Simulation summary

crystal & symmetry & system & method & remark & result \\
\hline
non-polar orthorhombic HfO$_{2}$ (space group Pbcn) doped with 6.25 cat.% La and charge-balanced by oxygen vacancies on 1.56% of oxygen sites & - & unstressed, disorder represented by a single Hf$_{30}$La$_{2}$O$_{63}$ quasirandom cell & r²SCAN+rVV10 & - & V per cation 36.69 Å^3 \\
a-In–Ga–Zn–O with cation ratio In:Ga:Zn = 1:1:4 & - & O atom (bonded to 1 Ga and 2 Zn at 1.82 to 1.89 Å), pristine structure from quench run 4 & HSE06 on r²SCAN geometries & such values missed their lab check; a learned potential made the glass & oxygen-17 quadrupolar coupling C_Q 4.58 MHz \\
Ru in place of one Si atom in the top plane of the Si-terminated MnP-type RhSi(011) surface & - & axes chosen so that b < a < c & rev-vdW-DF2 & this method missed its lab check on pure metals & formation energy of substitutional Ru on the Si site (referenced to the elemental solids) 3.37 eV; segregation energy ΔE$_{seg}$ referenced to a like site 4.2 Å beneath the surface (negative values favour this site) -0.60 eV \\
ZnSe (zinc selenide) & F$\bar{4}$3m & Ag replacing Zn at the coherent twin interface with (111) twin plane, rotational twin, defect charge q = -1 & DFT (r2SCAN) & not checked against measurements & dopant segregation energy at the site closest to the fault plane, taken from the side of the polar fault with the lower dopant energy, negative values meaning segregation is favored -0.009 eV \\
rock-salt tin monophosphide & - & - & RPBE & not checked against measurements & Sharvin conductance per unit area through the (001) plane 0.713 ×10¹⁵ S/m²; Sharvin conductance per unit area through the (110) plane 0.815 ×10¹⁵ S/m²; Sharvin conductance per unit area through the (111) plane 0.859 ×10¹⁵ S/m²; orientation-averaged ballistic conductance per unit area 0.801 ×10¹⁵ S/m² \\
Ca2 Mg1 Pt2 & Immm & r2SCAN-optimized geometry with lattice parameters a < b < c & r²SCAN + SOC & - & a-axis ρ₀λ figure of merit in the constant-mean-free-path approximation 13.9 ×10⁻¹⁶ Ω m²; ρλ along the b axis at constant λ 14.0 ×10⁻¹⁶ Ω m²; ρλ along the c axis at constant λ 21.3 ×10⁻¹⁶ Ω m²; ρ×λ figure of merit (constant mean free path, from the isotropic average of the conductivity tensor) 15.8 ×10⁻¹⁶ Ω m² \\
sinoite (disilicon dinitride oxide) & - & O$_{\mathrm{N}}$–H$_{\mathrm{i}}$, charge +1, spin 1/2, about C1 symmetry, nucleus: N with 3 Si at 1.72 to 1.73 Å, 2.52 Å from the atom with the most spin & r²SCAN on HSE06 geometries & this charge is never the stable one; in a test radical the isotropic part was over 25% off the all-electron value & ¹⁴N Fermi contact hyperfine constant 7.88 MHz; ¹⁴N dipolar HFCC A$_{dip}$ (A∥ = A$_{iso}$ + 2A_dip) 2.43 MHz \\
Mo(CO)6 adsorption complex on an amorphous SiO2 surface carrying Si-CH3 groups (4.1 groups/nm²) & - & molecular adsorption, coverage 0.69 nm⁻² & ωB97M-V//r²SCAN+rVV10 & not checked against measurements; one small patch, and a learned potential made the glass & E$_{ad}$ (negative values indicate attraction to the surface) -0.59 eV \\
Cu & Fm-3m & free-standing 0.76 nm thick (110) film, 6 atomic layers, with 5.5 O atoms/nm² adsorbed in an ordered layer on the top face & RPBE on rescaled r²SCAN geometries & this method missed its lab check on elements' work functions & WF (avg. of top and bottom faces) 4.82 eV \\
YRu2Ge2 & I4/mmm & r2SCAN structure & r²SCAN + SOC + Boltzmann transport with a constant relaxation time & the same calculation in r2SCAN missed its lab check on Hall coefficients for a constant mean free path & 295 K ordinary Hall coeff. (low field, B along a, − for electrons, + for holes) 3.29 ×10⁻¹⁰ m³/C; ordinary Hall resistivity per unit field ρ$_{H}$/B at 295 K for weak B along c (negative for electron-like conduction) 0.182 ×10⁻¹⁰ m³/C; ordinary R$_{H}$ at 295 K (low-field limit, directional average, negative if electron-like) 2.25 ×10⁻¹⁰ m³/C \\
SiF$_{3}$ adsorbate on Mo(110) & - & - & rev-vdW-DF2 & this method missed its lab check & E$_{form}$ (ref. HF(g), SiH$_{4}$(g), H$_{2}$(g)) -5.04 eV \\
amorphous gallium zinc oxide with an atomic Ga:Zn ratio of 2:1 & - & O atom (bonded to 2 Ga and 1 Zn; 2.75 Å from the defect) at an O vacancy holding one H (charge +1; as H on metal; the missing O was bonded to 3 Ga; nearest metals Ga at 1.9 Å, Ga at 2.4 Å, Ga at 2.6 Å, Ga at 3.0 Å and Zn at 3.3 Å) & DFT (r2SCAN) & such values missed their lab check; a learned potential made the glass; includes a lasting rearrangement of the glass & oxygen-17 quadrupolar coupling C_Q 4.49 MHz; electric field gradient asymmetry parameter 0.51 \\
ordered Hf$_{0.5}$Zr$_{0.5}$O$_{2}$ & Pc & v$_{\mathrm{O}}$–v$_{\mathrm{Zr}}$, polar orthorhombic phase, Hf and Zr in alternate (001) planes, charge -3, spin 1/2, on the O site with 1 Hf and 2 Zr at a mean 2.11 Å, about C1 symmetry, nucleus: O with 2 Zr at 2.09 to 2.27 Å and 2 Hf at 2.12 to 2.25 Å, 2.09 Å from the atom with the most spin & r²SCAN on HSE06 geometries & - & ¹⁷O NQCC -1.29 MHz; net spin within the atom's Voronoi cell 0.015 electrons \\
Ba1 Sn1 Zn1 & P6$_{3}$/mmc & DFT-r2SCAN optimised crystal structure & hybrid DFT (HSE06) & - & mean Fermi velocity v$_{F}$ 4.82 ×10⁵ m/s \\
MgO (magnesium oxide) & - & H$_{\mathrm{i}}$–H$_{\mathrm{i}}$, most stable configuration of each charge state & hybrid DFT (HSE06) & the pair may not be bound; it may have changed its form; not checked against measurements & defect level (0/-2) above E$_{v}$ with -2% biaxial strain in the (001) plane, in the energetically preferred orientation 6.096 eV \\
interstitial O near the interface of amorphous Al2O3 on amorphous InGaZnO4 & - & 2.3 Å into the amorphous InGaZnO4 from interface 1, bonded to 2 O at charge +2, bonded to 2 Ga + 1 Zn at charge -2 & hybrid DFT (HSE06) & one site in one model; includes a wider rearrangement of the stack; the defect moves or rebonds away from this site; not converged with the cell's size; this method missed its lab check & defect effective U parameter centered on charge state -1 -0.41 eV \\
interstitial O in amorphous In-Zn oxide (In:Zn = 1:5) & - & mean over sites & HISS & a learned potential made the glass; not checked against measurements, and a related check on crystals missed & (2−/0) defect level below the bottom of the conduction band 1.15 eV; (2−/0) defect level above the top of the valence band 1.77 eV \\
wurtzite GaN & P63mc & interstitial Ti, charge +1, spin 3/2, about C3v symmetry, nucleus: N with 4 Ga at 1.92 to 2.05 Å and 1 Ti at 2.18 Å, 2.18 Å from the atom with the most spin, mean of 3 alike & r²SCAN on HSE06 geometries & the ground state is unsure; in a test radical the isotropic part was over 25% off the all-electron value & ¹⁴N Fermi contact hyperfine constant 6.53 MHz; ¹⁴N dipolar HFCC A$_{dip}$ (A∥ = A$_{iso}$ + 2A_dip) -0.88 MHz \\
HfO$_{2}$ on Si(001) with an interfacial SiO$_{2}$ layer & - & Si atom (bonded to 3 O at 1.62 to 1.67 Å and 1 Si at 2.51 Å; 1.4 Å from the defect's centre; 2.4 Å into the amorphous SiO2 from the Si/SiO2 interface at the channel's upper face) at an O vacancy (charge 0; 2.2 Å into the amorphous SiO2 from the Si/SiO2 interface at the channel's upper face) in a stack & HSE06 ΔSCF & atoms' shifts narrowly missed their lab check; one small model of the interface; the frozen core made Si's shifts 12% too large in test molecules; includes this model's interface dipole & Si 2p CLS vs. the average BE inside defect-free Si 3.18 eV \\
I-loss channel forming ScI⁻ in DEA to gaseous ScI$_{2}$ & - & - & ωB97M-V//ωB97X-D3(BJ) & not checked against measurements & minimum energy thermochemically required for the reaction at 0 K 2.31 eV \\
bare Rh(111) surface & - & surface Rh atom (bonded to 9 Rh, and to Mo of the adsorbate; 0.1 Å below the adsorbate-free surface's top heavy atom) beside the adsorbed product of the step MoCl5 → MoCl4* + Cl*, at a coverage of 1.01/nm² & RPBE ΔSCF on r²SCAN+rVV10 geometries & its lab check passed, but had no case like this; the product may have lower forms & Rh 3d5/2 core-electron binding energy (CEBE) from E$_{F}$ on a scale anchored to one measured line 307.31 eV; rhodium 3d5/2 core-electron binding energy shift (ΔCEBE) from the same level in the substrate 0.09 eV \\
gaseous SbCl3(PH3) & - & name: trichloro(phosphine)antimony & ωB97M-V//ωB97X-D3(BJ) & - & contribution of chlorine 3p atomic orbitals to the molecular orbital that loses an electron on vertical ionization 33 %; contribution of phosphorus 3p atomic orbitals to the molecular orbital that loses an electron on vertical ionization 25 %; contribution of antimony 5s atomic orbitals to the molecular orbital that loses an electron on vertical ionization 17 %; contribution of antimony 5p atomic orbitals to the molecular orbital that loses an electron on vertical ionization 14 %; contribution of phosphorus 3s atomic orbitals to the molecular orbital that loses an electron on vertical ionization 7 %; root-mean-square (RMS) radius of the orbital from which the electron is removed in vertical ionization 2.5 Å \\
SiF$_{2}$Cl + H channel of gas-phase SiHF$_{2}$Cl dissociation & - & - & PBE0-D3(BJ)//ωB97X-D3(BJ) & not checked against measurements & BDE(0 K) 3.92 eV \\
a parallel bilayer of GaSe-type AlS on H-MoTe2 sliding from AbA BccB to AbA CaaC stacking & - & sites lettered from the bottom, anions in capitals, strained to a common lattice & DFT (LDA) & not checked against measurements & peak interlayer shear stress (out of AbA BccB stacking) 455 MPa \\
4H-SiC(0001) with a monolayer of OH (one on each top Si site) & - & surface O atom (bonded to H and Si, and to Al of the adsorbate; level with the adsorbate-free surface's top heavy atom; one of 3 alike) beside intact adsorbed AlCl3, at a coverage of 1.02/nm² & r²SCAN on r²SCAN+rVV10 geometries & an idealized termination & Bader atomic charge q(O) in the electronic ground state -1.55 e; Bader charge on O in the core-hole state, including the charge of the hole -1.01 e \\
reaction Ir(MeCp)(chd)* → Ir(chd)* + (MeCp)* on Ir(111) precovered with 5.0 O per nm² & - & 1.61 nm² cell, chd: 1,3-cyclohexadiene & rev-vdW-DF2 & this method missed its lab check on clean surfaces' barriers; the barrier may be too high, as the path starts above the reactants' lowest state; any barrier to entering the layer is left out; DFT didn't follow the whole path & TS energy vs. gas-phase reactant -0.59 eV \\
monoclinic HfO2 & P21/c & As on Hf's site, net spin 0 μB at charge -3 and 1 μB at charge -4 & hybrid DFT (HSE06) & one charge is never the lowest (negative U); the same atoms are lower as another defect; a lower electronic state was found; it has rearranged away from the named sites; one vibration describes it poorly; the host also self-traps holes; such values missed their lab check & emission FWHM at 0 K for hole capture in charge state -4 0.40 eV \\
Hf substituting for Al at the 180° domain wall on (21$\bar{3}$0) in wurtzite AlN & - & IDB*-type boundary kinked every 2½ cells, advancing by displacement of its kinks, defect in the +1 charge state, 82 Å² of wall per defect & r²SCAN on r²SCAN+rVV10 geometries & not checked against measurements; uncorrected for its images' field, which can attract the wall & defect–domain-wall binding energy (positive = attractive) 0.020 eV; abs(E$_{domain}$ 1 − E$_{domain}$ 2) of the defect 0.000 eV \\
[Mn(NO$_{3}$)(H$_{2}$O)$_{5}$]+ in aqueous media & - & octahedral, sextet, ligand bound by 1 O; ligand, in any protonation state: nitrate & ωB97M-V/SMD//B3LYP-D4 with no outer waters & - & Wiberg bond index between Mn and the ligand O atom 0.15; lowest Wiberg index between manganese and an aqua ligand 0.15; largest Mn–O(water) Wiberg bond index 0.16 \\
PhSH adsorbed on hydroxylated monoclinic ZrO2(-111), with 4.5 bridging OH per nm² & - & coverage 0.75 per nm², reacted: split into C6H5S (on Zr) and H (on O), 1 S-H bond opened & r²SCAN+rVV10 & not checked against measurements; other products may be lower & reactive adsorption energy from the gas (negative if exothermic) -1.54 eV \\
Lu1 Pd2 Si1 & Pnma & crystal structure from r²SCAN, lattice constants ordered c < b < a & LAK & - & Sharvin conductance per unit area through the (001) plane 0.193 ×10¹⁵ S/m²; Sharvin conductance per unit area through the (100) plane 0.227 ×10¹⁵ S/m²; Sharvin conductance per unit area through the (010) plane 0.365 ×10¹⁵ S/m²; Sharvin conductance per unit area through the (110) plane 0.293 ×10¹⁵ S/m²; Sharvin conductance per unit area through the (101) plane 0.214 ×10¹⁵ S/m²; Sharvin conductance per unit area through the (011) plane 0.265 ×10¹⁵ S/m² \\
W3 adsorbed on clean wurtzite ZnO(10$\bar{1}$0) & - & most favorable adsorption geometry found, cluster unreacted with the surface & DFT (PBEsol) & the same calculation in r2SCAN+rVV10 missed its lab check; rests on an intact structure that is metastable against reacting with the surface & energy per atom to break the cluster up completely into isolated adatoms on the surface 2.82 eV; single-atom removal energy, referenced to an isolated adatom on the surface 3.98 eV; ΔE per atom relative to bulk metal 3.46 eV; cluster binding energy per atom with respect to atoms in vacuum (> 0 if bound) 5.69 eV \\